K<sub>2</sub>MgPuO<sub>6</sub> (#225) by HSE06 → computed E<sub>gap</sub> 2.21 eV
C<sub>16</sub>H<sub>10</sub>O<sub>10</sub>Zn<sub>2</sub> (#2) by HSE06 → computed E<sub>gap</sub> 3.52 eV